At the DFT-PBEsol level, orthorhombic La4P3Sb [#65] shows an incompressibility of 71 GPa.